DFT results

Task: estimate the DFT (r2SCAN) result for interstitial H in amorphous In-Ga-O with an In/Ga atomic ratio of 3/1 (q = -1, hydroxyl site: O coordinated by In (2.25 Å), In (2.28 Å), In (2.36 Å), next O 1.56 Å away from H) (remark: a learned potential made the glass; this method's wavenumbers just missed their lab check).
Answer: O-H stretching mode frequency (harmonic) 2762 cm-1, r(O–H) 1.013 Å and Bader charge on H 0.61 e

Q: What does RPBE on r²SCAN+rVV10 geometries give for Pd adatom on a free-standing InSe monolayer containing a single top-layer Se vacancy (remark: not checked against measurements; a trap on the path costs more to leave; from below, a trap on the path costs more to leave)?
A: The through-layer migration barrier for an atom landing on the upper face, relative to its landing site is 1.54 eV and the out-of-plane diffusion barrier across the sheet from the bottom side, from the landing site is 0.22 eV.

Task: estimate the r²SCAN with HSE06 band edges result for the Mo interstitial (Mo_i) in disilicon dinitride oxide (Si2ON2) (#36) (remark: a lower state may be missing; less sure for a partly filled d or f shell; an unsure finite-size correction; the host's gap may be too narrow).
Answer: (3+/2+) charge transition level above the VBM 0.91 eV, (3+/2+) charge transition level below the CBM 5.70 eV, (2+/1+) charge transition level above the VBM 2.69 eV and (2+/1+) charge transition level below the CBM 3.93 eV

Task: estimate the DFT (r2SCAN) result for an O vacancy near the interface of amorphous HfO2 on amorphous SiO2 (0.3 Å into the amorphous HfO2 from interface 1, at a site bonded to 1 Hf + 1 Si) (remark: one site in one model; a lower structure may be missing; the same calculation in HSE06 missed its lab check).
Answer: +2/0 CTL referenced to the VBM of amorphous HfO2 2.38 eV

Q: What does transition-state theory on optB88-vdW//r²SCAN+rVV10 (no better than guessing on published processes) give for the initial uptake of tetrakis(dimethylamido)hafnium after the inhibitor methanesulfonic acid (100 Pa; a full layer wherever it stays) on Cu(111) (clean) vs. a-SiO2 (4.1 OH nm⁻²) (precursor partial pressure 10 Pa) (remark: r2SCAN+rVV10 missed its lab check on sticking probabilities; first steps on ideal surfaces, not a film's selectivity; one patch of a glass that a learned potential made; the limits are for a further step that takes 1 s or no time; the slab has a lower form; this approach missed its lab check on selectivity; uptake on Cu(111) is rough; uptake on SiO2 is rough)?
A: The lower limit of log10 of the uptake-rate ratio Cu(111)/SiO2 at 150 °C is -2.2, the lower limit of log10 of the uptake-rate ratio Cu(111)/SiO2 at 250 °C is -3.5, the upper limit of the common logarithm of the uptake rate on Cu(111) divided by that on SiO2, 150 °C is 17.4 and the upper limit of the common logarithm of the uptake rate on Cu(111) divided by that on SiO2, 250 °C is 15.8.

Q: What does DFT (r2SCAN) give for an In atom (bonded to 6 O; 2.22 Å from the defect) at an O vacancy (charge +2; the missing O was bonded to 4 In; nearest metals In at 2.1 Å, In at 2.2 Å, In at 2.6 Å, In at 2.9 Å and In at 3.5 Å) in non-crystalline In–Ga–Zn oxide with [In]:[Ga]:[Zn] = 2:1:1 (remark: such values missed their lab check, which had only other elements; a learned potential made the glass)?
A: The nuclear quadrupole interaction constant C_Q(¹¹⁵In) is 237 MHz and the asymmetry parameter η of the electric field gradient tensor is 0.85.

Q: What does hybrid DFT (HSE06) give for a Rh atom occupying a Si lattice site (RhSi) in β-trisilicon tetranitride (net magnetization 0 μB (q = +1), 1 μB (q = 0)) (remark: such values missed their lab check)?
A: The relaxation energy in charge state +1, from the equilibrium geometry of charge state 0 is 0.67 eV, the dimensionless Huang–Rhys coupling constant S for the defect relaxing in charge state +1 from its charge 0 geometry is 13, the ħΩ (charge +1, +1/0 configuration coordinate) is 41 meV, the relaxation energy in charge state 0, from the equilibrium geometry of charge state +1 is 0.73 eV, the dimensionless Huang–Rhys coupling constant S for the defect relaxing in charge state 0 from its charge +1 geometry is 14 and the ħΩ (charge 0, +1/0 configuration coordinate) is 43 meV.

Task: estimate the B2GP-PLYP-D3(BJ)//ωB97X-D3(BJ) result for the gas-phase ion-pair formation e⁻ + MePO3H2 → CH2P(O)(OH)2⁺ (rearranged) + H⁻ + e⁻ (parent molecule: methylphosphonic acid) (remark: not checked against measurements).
Answer: thermochemical onset at 0 K 12.07 eV

Q: What does r²SCAN+rVV10 give for a slab model of the orthorhombic Pca21 HfO2 (010) surface (free-standing, 6 cation layers) (ε_biaxial = +1.5%, bare slab, polar axis ∥ [001]) (remark: not checked against measurements; it may have no barrier to the lower form; only metastable)?
A: The interlayer separation Δz between cation planes 1 and 2 (plane 1 at the surface, two-face average) is 2.206 Å, the interlayer separation Δz between cation planes 2 and 3 (plane 1 at the surface, two-face average) is 2.669 Å and the interlayer separation Δz between cation planes 3 and 4 (plane 1 at the surface, two-face average) is 2.278 Å.

Task: estimate the ωB97X-D3(BJ) result for gaseous AlCl2(NiPr2) (name: dichloro(diisopropylamido)aluminium).
Answer: zero-point vibrational energy 5.455 eV

Q: What does hybrid DFT (HSE06) give for interstitial H near the interfaces of the HfO2/SiO2 stack on Si(001) (0.7 Å into the Si from interface 1, the upper (001) face of Si against SiO2, bonded to 2 Si at charge +1, bonded to 1 Si at charge -1) (remark: one site in one model; a metastable level; this method missed its lab check; includes rebonding)?
A: The mass-weighted displacement ΔQ between charge states 0 and -1 is 5.7 amu^½ Å.

Q: What does BEEF-vdW on rescaled rev-vdW-DF2 geometries give for I in place of one Cu atom 3.7 Å below the Cu(110) surface (remark: the same calculation in rev-vdW-DF2 missed its lab check on pure metals)?
A: The substitution energy ΔE_sub (I source: HI gas minus 0.5 H2, Cu sink: solid Cu) is 2.42 eV.

Q: What does DD-r²SCAN give for interstitial H in 4H-SiC (P63mc) (in its lowest form at each charge) (remark: not checked against measurements)?
A: The V_rel (q = +1, EF = VBM) is 1.9 Å^3, the V_rel (q = +1, EF = CBM) is 2.4 Å^3, the change in formation energy per unit tensile biaxial strain in the (001) plane for charge state +1 with the Fermi level at the valence band maximum is -77 meV/%, the strain derivative of the defect formation energy for uniaxial stress along [100] (tensile strain positive), charge state +1, EF at the VBM, minimum over defect orientations is -69 meV/% and the formation energy change per unit tensile strain under [100] uniaxial stress, highest value over orientations, q = +1, EF at the valence band maximum is -12 meV/%.

Q: What does TASK on r²SCAN geometries give for boron-doped SiGe (F-43m) with a dopant concentration of 3.7×10²⁰ atoms/cm³ (1.56% of the germanium replaced) (ordered-alloy model without spin-orbit coupling, periodic arrangement of neutral dopant atoms, undoped bulk r2SCAN cell dimensions) (remark: not checked against measurements)?
A: The energy of the VBM above the Fermi level for the undoped host at the same hole concentration, assuming rigid bands is 0.213 eV and the density of states at EF with the host bands unperturbed and EF shifted to give the same hole concentration is 2.7e+21 per eV per cm³.

Task: estimate the harmonic transition-state theory on r²SCAN+rVV10//rev-vdW-DF2 result for the decomposition CH3NH* → CH2NH* + H* over Si-terminated PtSi(011), indexed with b < a < c (remark: the same calculation in rev-vdW-DF2 missed its lab check on barriers).
Answer: base-10 logarithm of the forward reaction rate constant in s⁻¹ at 200 °C 3.8, base-10 logarithm of the forward reaction rate constant in s⁻¹ at 300 °C 5.1, base-10 logarithm of the forward reaction rate constant in s⁻¹ at 400 °C 6.1 and log10 of the reverse rate constant in s⁻¹ at 300 °C, per site at unit coverages 4.8

Task: estimate the DFT (r2SCAN) result for an O atom (bonded to 3 Ga; 3.65 Å from the defect) at an O vacancy (charge 0; the missing O was bonded to 3 Ga; nearest metals Ga at 1.3 Å, Ga at 1.7 Å, Ga at 3.0 Å, Ga at 3.2 Å and Ga at 3.3 Å) in Ga2O3 in the amorphous phase (remark: not checked against measurements; a learned potential made the glass; includes a lasting rearrangement of the glass; with the core hole its sign may differ).
Answer: initial-state O 1s core-level shift (CLS) from the mean O binding energy in the defect-free film 0.80 eV and initial-state O 1s core-level binding energy shift relative to the same atom in the defect-free structure 0.41 eV

Task: estimate the RPBE//rev-vdW-DF2 result for the surface reaction cyclo[C(CH)CCHCHCH](ads) → CHCCHCHCHC(ads) on IrSi(011) with Si termination (b < a < c setting) (remark: not checked against measurements).
Answer: energy of reaction with all species adsorbed separately 0.94 eV

Q: What does rev-vdW-DF2 give for the sublimation 1/2 Zr2(C8H13O3)2(OiPr)6(s) → ZrC17H34O6(g) (C8H13O3 has SMILES CC([O-])=CC(=O)OC(C)(C)C) (P-1 molecular crystal with 2 formula units in the primitive unit cell) (remark: this method missed its lab check on differences between like compounds; this functional's sublimation energies depend on the pseudopotentials)?
A: The electronic sublimation energy (no vibrational corrections) is 180.8 kJ/mol and the heat of sublimation at 298 K is 176.7 kJ/mol.

Q: What does DFT (r2SCAN) give for a Zn atom (bonded to 5 O; 3.87 Å from the defect) at an O vacancy holding one H (charge +1; as H on metal; the missing O was bonded to 2 In and 1 Ga; nearest metals Ga at 1.9 Å, In at 2.1 Å, In at 2.5 Å, Ga at 3.5 Å and In at 3.5 Å) in amorphous InGaZnO4 quenched at 270 K/ps (remark: such values missed their lab check; a learned potential made the glass)?
A: The ⁶⁷Zn quadrupole coupling constant (C_Q) is 25.1 MHz and the asymmetry parameter η of the electric field gradient tensor is 0.48.

Task: estimate the optB88-vdW//rev-vdW-DF2 result for Ta(NH2)F5* → Ta(HF)(NH)F4* on the N-terminated ε-TaN(10-11) surface (remark: the same calculation in rev-vdW-DF2 missed its lab check; a bond is so stretched that an adsorbate may be little more than its pieces; the barrier may be far too high, as the path may not begin at the reactant's lowest pose; only an estimate, as no saddle converged).
Answer: activation energy from the adsorbed reactant 1.32 eV

Q: What does HSE06-D3(BJ)//r²SCAN+rVV10 with a ωB97M-V cluster correction give for the reaction Ge2H6(g) → Ge2H5* + H* (dissociative adsorption) at the two atoms of one dimer (bare Si and bare Si) on otherwise H-covered Si(001)-2×1 (2.36 nm² cell) (remark: not checked against measurements)?
A: The adsorption energy before reaction (negative if bound) is -0.60 eV and the E(product) − E(separated reactants) is -2.80 eV.

Task: estimate the optB88-vdW//rev-vdW-DF2 result for the reaction ScCp2Cl* + H* → ScCpCl* + CpH* on Sc/Si-terminated ScSi(010) (axes c < a < b) (remark: this method puts whole depositions too far uphill; the program warned about an electronic state).
Answer: energy of reaction with all species adsorbed separately 0.99 eV

Q: What does transition-state theory on RPBE//r²SCAN+rVV10 give for the etch step (*O)SiF3 + PF5(g) → *OPF4 + SiF4(g) (PF5 breaking the last Si-O back bond; once the site has reacted with 2 HF) on amorphous SiO2 with 4.1 OH per nm² (at the Si that starts bonded to F at 1.56, F at 1.57, F at 1.57 and O at 1.60 Å, whose 1.60 Å bond breaks, 1.45 nm² cell) (remark: r2SCAN+rVV10 missed its lab check on barriers; one patch of a glass that a learned potential made; one site of one small amorphous model; the surface is metastable, as it has a lower form)?
A: The log10(r/s⁻¹) for barrier crossing per vacant site from the gas at 1 Torr and 25 °C is -37.4, the log10(r/s⁻¹) for barrier crossing per vacant site from the gas at 1 Torr and 250 °C is -21.6 and the log10(r/s⁻¹) for barrier crossing per vacant site from the gas at 1 Torr and 600 °C is -13.0.

Q: What does hybrid DFT (HSE06) give for interstitial hydrogen near the Al2O3/Si(001) heterointerface (7.9 Å into the Si from interface 2, the lower (001) face of Si against Al2O3, bonded to 2 Si at charge +1, bonded to 1 Si at charge -1) (remark: one site in one model)?
A: The net spin magnetic moment in charge state 0 is 1 μ_B, the shortest bond distance from the H atom, to a neighbouring Si, charge state 0 is 1.626 Å, the partial charge of the hydrogen atom from intrinsic atomic orbitals, charge state 0 is -0.11 e and the maximum on-site spin moment from Hirshfeld partitioning, on Si, charge state 0 is 0.19 μ_B.